Computed values

1. PbCdSeTe (R3m): AM05 formation energy -0.39 eV/atom
2. PbHgSeTe (P3m1, No. 156): r²SCAN (remark: doubtful: it includes the strain energy of another functional's geometry) formation energy -0.26 eV/atom
3. LaNbO₄ (P-4m2, No. 115): optB86b-vdW (remark: doubtful: it includes the strain energy of another functional's geometry) formation energy -2.99 eV/atom
4. ordered Al₀.₅In₀.₅N (R-3m, No. 166): SevenNet-l3i5 (machine-learned potential) formation energy -0.33 eV/atom
5. AuTlCl₄ (C2/m, No. 12): PET-MAD-S 1.6 (machine-learned potential) (remark: doubtful: it includes the strain energy of another functional's geometry) formation energy -0.54 eV/atom
6. ordered Si₀.₅Ge₀.₂₅Sn₀.₂₅ (R3m, No. 160): SCAN (remark: doubtful: it includes the strain energy of another functional's geometry) formation energy 0.15 eV/atom
7. CdHgSbCl (P3m1, No. 156): AM05 formation energy -0.19 eV/atom
8. Zn₂HfSnO₆ (P2₁/c, No. 14): MACE-MPA-0 (machine-learned potential) formation energy -2.19 eV/atom